formula & system & functional & remark & impurity–vacancy binding energy with a neighboring V_Nb (positive values mean attraction) [eV] & ΔQ relative to Nb self-diffusion (ΔE$_{m}$ − E$_{b}$, vacancy mechanism, E$_{b}$ > 0 for attraction) [eV] \\
\hline
Si on Nb's site in amorphous NbN & mean over sites & PBEsol on r²SCAN geometries & not checked against measurements; a learned potential made the glass; only 2 sites gave a value; sites were chosen for an easy hop of the host's atom & 0.11 & -0.31 \\
Bi on Nb's site in amorphous NbN & mean over sites & PBEsol on r²SCAN geometries & not checked against measurements; a learned potential made the glass; some hops differ from the host atom's; sites were chosen for an easy hop of the host's atom & 0.57 & -1.69 \\